the reaction N2H4* → 2 NH2* on Rh(111) precovered with 2.0 CH2CHCH2 per nm² (1.01 nm² cell) was studied in harmonic transition-state theory on r2SCAN+rVV10//rev-vdW-DF2 (remark: the same calculation in rev-vdW-DF2 missed its lab check on clean surfaces' barriers; any barrier to entering the layer is left out; the slab's lower magnetic state isn't used), where its log10 of the reaction probability per collision from the gas (300 °C, if the layer doesn't block it) equals 0.0.

Within harmonic transition-state theory on rev-vdW-DF2, the reaction CH3CH(CH3)OH* → CH3CH(CH3)O* + H* on Ir(111) precovered with 11.6 F per nm² (1.03 nm² cell) (remark: this method missed its lab check on clean surfaces' barriers; any barrier to entering the layer is left out; may be too fast, as any rise to the separated fragments isn't counted) is found to have a log10 of the reaction probability per collision from the gas (300 °C, if the layer doesn't block it) of 0.0.

Within harmonic transition-state theory on rev-vdW-DF2, the reaction C2H2* → CHC* + H* on Mo(110) precovered with 10.7 O per nm² (1.12 nm² cell) (remark: this method missed its lab check on clean surfaces' barriers; the layer has a lower arrangement that the search missed; the layer rearranges into a higher form than its reference, and a lower one may exist; any barrier to entering the layer is left out) is found to have a log10 of the reaction probability per collision from the gas (300 °C, if the layer doesn't block it) of 0.0.

N2H4* decomposition to 2 NH2* on the (0001) surface of ruthenium already carrying 1.3 cyclopentadienyl (Cp) groups per square nanometer (lateral cell area: 1.59 nm²) was studied in harmonic transition-state theory on r2SCAN+rVV10//rev-vdW-DF2 (remark: the same calculation in rev-vdW-DF2 missed its lab check on clean surfaces' barriers; any barrier to entering the layer is left out), where its log10 of the reaction probability per collision from the gas (300 °C, if the layer doesn't block it) equals 0.0.

the reaction Cu(hfac)2* → Cu(CF3C(O)CC(CF3)O)(hfac)* + H* on Al-terminated θ-CuAl2(001) precovered with 3.8 CH3 per nm² (1.83 nm² cell, hfac: hexafluoroacetylacetonate) was studied in harmonic transition-state theory on rev-vdW-DF2 (remark: this method missed its lab check on clean surfaces' barriers; the surface itself rearranges; the search may have missed a lower arrangement of the layer; may be too fast, as any rise to the separated fragments isn't counted), where its log10 of the reaction probability per collision from the gas (300 °C, if the layer doesn't block it) equals 0.0.

the elementary step MoF6* → MoF5* + F* on Si-terminated MoSi2(112) (tetragonal phase) at an initial F* coverage of 9.7 nm⁻² (lateral cell area: 1.24 nm²) was studied in harmonic transition-state theory on rev-vdW-DF2 (remark: this method missed its lab check on clean surfaces' barriers; the barrier may be too high, as the path starts above the reactants' lowest state; the surface itself rearranges; the layer rearranges into a higher form than its reference, and a lower one may exist; may include a further rebuilding of the surface; any barrier to entering the layer is left out), where its log10 of the reaction probability per collision from the gas (300 °C, if the layer doesn't block it) equals -0.2.